Calculations on an In atom (bonded to 5 O; 2.99 Å from the defect) at interstitial H (charge +1; as a hydroxyl; nearest metals Ga at 2.3 Å, Zn at 2.6 Å, In at 2.8 Å, In at 2.9 Å and In at 3.0 Å) in InGaZnO4 in the amorphous state with r2SCAN (remark: such values missed their lab check, which had only other elements; a learned potential made the glass; includes a lasting rearrangement of the glass) yield a C_Q(¹¹⁵In) of 234 MHz and a η_Q of 0.74.